Compound, Space group, System, Method, Remark, Result
a-HfO2 between two TaN(001) contacts (4.8 extra O/nm²), -, "Ta atom (bonded to 1 O at 2.07 Å, 5 N at 2.16 to 2.33 Å and 1 Ta at 2.84 Å; bonded to the added O; 1.7 Å into the electrode from the electrode's outer plane) at interstitial O (3.2 Å into the electrode from the electrode's outer plane) in a stack", PBEsol ΔSCF on r2SCAN geometries, "atoms' shifts narrowly missed their lab check; one small model of the interface; the stack has a lower, rebuilt form; includes a wider rearrangement of the stack", Ta 4f binding energy shift with respect to the same atom without the defect -0.61 eV; contribution of initial-state effects to the tantalum 4f XPS shift compared with the same atom without the defect -0.59 eV; final-state component of the Ta 4f CLS vs. the same atom in the defect-free cell -0.02 eV
ordered Hf0.5Zr0.5O2, Pc, "O self-interstitial neighboring Ta at the Hf position, polar orthorhombic phase, Hf and Zr in alternate (001) planes, charge -1, atom: Ta with 8 O at 1.96 to 2.29 Å, part of the defect", PBEsol ΔSCF on r2SCAN geometries, "such values missed their lab check, which had only other elements; the frozen core may make Ta's shifts 10 to 20% too large", Ta 4f core-level binding energy shift relative to substitutional Ta on the Hf site in charge state +1 -0.47 eV
monoclinic hafnium oxide, -, "Ta at the Hf position neighboring La at the Hf position, charge 0, atom: Ta with 7 O at 1.93 to 2.24 Å, part of the defect", r2SCAN ΔSCF, "such values missed their lab check, which had only other elements; the frozen core may make Ta's shifts 10 to 20% too large", "Ta 4f core-level binding energy shift relative to substitutional Ta on the Hf site in charge state +1 -0.36 eV; initial-state term of ΔEB(Ta 4f) (reference: Ta on the Hf site, defect charge +1) -0.37 eV; final-state contribution to the Ta 4f core-level shift relative to Ta on the Hf site in charge state +1 0.01 eV"